A surface Ge atom (bonded to 3 Ge, and to O of the adsorbate; 0.6 Å below the adsorbate-free surface's top heavy atom) beside intact adsorbed acetone on bare Ge(100), with buckled dimers (p(2×2)) (coverage 0.78 per nm²) was studied in r²SCAN+rVV10, where its shortest bond length Ge-Ge equals 2.45 Å, its longest bond length Ge-Ge equals 2.46 Å and its bond length Ge-O (to the adsorbate) equals 1.85 Å.